formula, system, theory, "Δμ per cell along the outward normal (final minus initial surface, any gaseous product removed) [e Å]"
Si(110):H (1 H per top Si), "etch step (*Si)(*SiH)Si(OH)2 + H2O(g) + H2O(g) → (*SiH)Si(OH)3 + *SiH + H2O(g) (H2O breaking the Si-Si back bond, with a second H2O as the proton's relay; once the site has reacted with 1 H2O), 1.25 nm² surface cell", r2SCAN+rVV10, 0.05